r²SCAN on HSE06 geometries gives a N vacancy defect neighboring an O-on-N substitution in cubic BN (boron nitride) [F-43m] (charge +1, spin 1/2, about Cs symmetry, nucleus: B with 3 N at 1.51 to 1.52 Å, 2.49 Å from the atom with the most spin, mean of 2 alike) (remark: this charge is never the stable one) a ¹¹B quadrupolar coupling constant C_Q of 2.62 MHz and an integrated spin magnetization in the atom's Voronoi volume of 0.110 electrons.